{"compound": "V2H", "space_group": "P42/nnm", "system": "element: H", "method": "PBEsol, harmonic", "PBEsol frequency of the lowest zone-center optical mode (imaginary given as negative) [cm-1]": 170, "ω_max(Γ) (PBEsol, no NAC) [cm-1]": 1733, "minimum phonon wavenumber over wave vectors that double the unit cell (DFT-PBEsol, negative when imaginary) [cm-1]": 116, "PBEsol frequency of the most unstable phonon mode (negative, or 0 if no mode is unstable) [cm-1]": 0, "maximum phonon frequency (PBEsol) [cm-1]": 1736, "PBEsol mean phonon frequency ⟨ω⟩ [cm-1]": 652}